DFT results

| Compound | Space group | System | Functional | Calculated widest gap near the Fermi level [eV] | Calculated gap between filled and empty levels [eV] |
|---|---|---|---|---|---|
| In4AlN5 | Cm | neutral N vacancy (site 4 of 5), 30-atom cell | HSE06 | 1.923 | 0.000 |